[DFT-PBEsol] Eu2Zn4Si3Ge [Amm2]: density of states within about 0.4 eV of the Fermi level = 0.678 states/eV per atom, spin polarisation near the Fermi level = 58.80 %, shear modulus (Hill average) = 36.38 GPa, Young's modulus (Hill average) = 94.50 GPa, highest zone-centre vibration of the computed cell = 427.6 cm⁻¹, largest spin moment on one atom = 6.773 μB